Computed values

MgIn6Sn2 intermetallic (P-3m1), (10-10)-oriented surface, 9.0 Å thick; HSE (remark: doubtful: it includes the strain energy of another functional's geometry); surface energy γ 0.3 J/m^2
CGeSiSn (Pmc2_1), point defect Ga(Si), substitution level 1/8; TM; density of states N(E) averaged over approximately E_F ± 0.4 eV 0.090 states/eV per atom
TiNb2Mo intermetallic (Fm-3m), (110)-oriented surface, 9.1 Å thick; GGA-PBEsol; surface energy γ 2.4 J/m^2
mercury barium copper oxide (HgBa2CuO4) (P4/mmm), point defect Au(Cu), substitution level 1/4; r²SCAN; density of states N(E) averaged over approximately E_F ± 0.4 eV 0.108 states/eV per atom
zirconium tungsten aluminum carbide (Zr3W3Al2C4) (P3m1); r²SCAN; unit cell dimension a 3.146 angstrom; cell parameter along the c axis 19.18 angstrom
Ga5AlSn intermetallic (P4/mmm), point defect Pb(Sn), substitution level 1/4; HSE (remark: doubtful: it includes the strain energy of another functional's geometry); substitutional energy 0.0 eV
CSSc2 (P6_3/mmc), (11-20)-oriented surface, 6.8 Å thick; HSE; calculated band gap 1.7 eV
zirconium iridium boride (ZrIr3B4) (P6_3/m); AM05; density of states N(E) averaged over approximately E_F ± 0.4 eV 0.272 states/eV per atom
BaAu5 intermetallic (P6/mmm), (10-10)-oriented surface, 4.0 Å thick; SevenNet-l3i5 (machine-learned potential); surface energy γ 0.6 J/m^2
RaAg2SiSe4 (I222), (001) surface, 12.5 Å film; r²SCAN; average nearest-neighbour interatomic distance 2.503 angstrom; extent of the slab's atomic coordinates along the surface normal 11.15 angstrom; shortest interatomic distance d_min 2.281 angstrom
lanthanum oxybromide (LaOBr) (P4/nmm), (100)-oriented surface, 12.3 Å thick; r²SCAN; ionization potential 5.9 eV
strontium scandium oxide (Sr3Sc4O9) (R3), point defect K(Sr) (site 3 of 3), substitution level 1/6; GGA-PBEsol; substitutional energy 4.2 eV